First-principles data

Ga5Al2P2As5 in Cm, neutral V(Ga) (site 5 of 5), 42-atom cell / revPBE+D3(BJ) (remark: doubtful: the moment doesn't fit the electron count, so bands are partly filled on this k-mesh) / total spin moment per cell: 1.222 Bohr magnetons / largest on-site spin moment: 0.143 Bohr magnetons